Calculated properties

1. β-Si3N4(0001) (NH2: 6.0 nm⁻², NH: 6.0 nm⁻²), band of the bend of NH bonded to Ru and Si (mixed with the bend of CH bonded to two C and Ru; the higher in wavenumber of 2 such; one mode per cell) at the reacting site after the step N-H* + RuCp2 → N-Ru(C5H5)* + CpH, 1.5 nm² per periodic cell: r2SCAN+rVV10 (remark: the product may have lower forms) share of the named motion in the band 56 %
2. amorphous SiO2 with a surface OH density of 4.1 nm⁻², band of the bend of OH bonded to Si (mixed with the Si-O stretch of OH bonded to Si; the higher in wavenumber of 2 such; one mode per cell) at the reacting site before the step O-H* + O-SiCl3* → (O)2SiCl2* + HCl (earlier: SiCl4 binds at O-H and loses Cl as HCl), 1.5 nm² per periodic cell: r2SCAN+rVV10 (remark: one small patch, and a learned potential made the glass) share of the named motion in the band 50 %
3. bare ruthenium (0001) substrate, band of the rock of CH3 bonded to C (2 modes per cell) at the reacting site before the step Et* → CH2=CH2* + H* (earlier: Et is adsorbed alone), 1.0 nm² per periodic cell: r2SCAN+rVV10 share of the named motion in the band 69 %
4. bare molybdenum (110) substrate, band of the up-and-down vibration of H bonded to three Mo (mixed with the in-plane vibration of H bonded to three Mo; one mode per cell) at the reacting site after the step SiHMe3 → SiMe3* + H*, 1.1 nm² per periodic cell: r2SCAN+rVV10 (remark: the product may have lower forms) share of the named motion in the band 59 %
5. amorphous InGaZnO4 with a surface OH density of 6.9 nm⁻², band of the bend of OH bonded to Ga (mixed with the bend of OH bonded to two Zn; the lower in wavenumber of 2 such; one mode per cell) at the reacting site before the step O-H* + O-AlCl2* → (O)2AlCl* + HCl (earlier: AlCl3 monomer binds at O-H and loses Cl as HCl), 1.2 nm² per periodic cell: r2SCAN+rVV10 (remark: one small patch, and a learned potential made the glass; other bonds also changed, which the equation doesn't show) share of the named motion in the band 62 %
6. hydroxyl-terminated α-Al2O3(0001) (15.3 μ-OH/nm²), band of the twist of CH2 bonded to C and Ru (mixed with the rock of CH3 bonded to C; rock of CH2 bonded to C and Ru; one mode per cell) at the reacting site after the step Ru(dmbd)(CO)3 → Ru(dmbd)(CO)2* + CO (dmbd = 2,3-dimethylbutadiene), 1.4 nm² per periodic cell: r2SCAN+rVV10 (remark: the product may have lower forms) share of the named motion in the band 34 %
7. hydroxylated monoclinic HfO2(-111), with 2.3 terminal OH and 2.3 bridging OH per nm², band of the Hf-O stretch of OH bonded to Al and Hf (one mode per cell) at the reacting site after the step O-H* + AlMe3 → O-AlMe2* + CH4, 1.3 nm² cell: r2SCAN+rVV10 (remark: the product may have lower forms; less sure, as it couples to atoms that were held) share of the named motion in the band 77 %
8. diamond C(111):H surface (one H per top-layer C), band of the antisymmetric Hf-N stretch of N bonded to two C and Hf (mixed with the torsion of CH3 bonded to N; skeletal bend at N bonded to two C and Hf; 2 modes per cell) at the reacting site after the step C-H* + Hf(NMe2)4 → C-Hf(NMe2)3* + HNMe2, 0.9 nm² per periodic cell: r2SCAN+rVV10 (remark: the product may have lower forms; less sure, as it couples to atoms that were held) share of the named motion in the band 30 %
9. Si(100)-(2×1), with one H on each dimer atom, band of the rock of CH3 bonded to C (mixed with the skeletal bend at C bonded to two C and O; 8 modes per cell) at the reacting site after the step Si-H* + Ir(acac)3 → Si-Ir(acac)2* + Hacac, 1.2 nm² cell: r2SCAN+rVV10 (remark: the product may have lower forms) share of the named motion in the band 68 %
10. bare iridium (111) substrate, band of the skeletal bend at N bonded to two C, Hf and Ir (mixed with the skeletal bend at Hf bonded to three Ir and three N; the lower in wavenumber of 2 such; 2 modes per cell) at the reacting site after the step Hf(NMe2)4 → Hf(NMe2)3* + NMe2*, 1.0 nm² per periodic cell: r2SCAN+rVV10 (remark: the product may have lower forms) share of the named motion in the band 46 %
11. θ-TaN(0001), with a full layer of NH in the places of the next N, band of the bend of NH bonded to three Ta (mixed with the symmetric Ta-N stretch of NH bonded to three Ta; the 2nd highest in wavenumber of 3 such; 10 modes per cell), 0.9 nm² per periodic cell: r2SCAN+rVV10 (remark: an idealized termination) share of the named motion in the band 76 %
12. bare rhodium (111) substrate, band of the skeletal bend at C bonded to Co, O and three Rh (mixed with the antisymmetric Co-C stretch of CH bonded to two C and Co; antisymmetric Rh-C stretch of C bonded to Co, O and three Rh; one mode per cell) at the reacting site after the step CoCp(CO)2 → Co(C5H5)(CO)* + CO*, 1.0 nm² per periodic cell: r2SCAN+rVV10 (remark: the product may have lower forms) share of the named motion in the band 25 %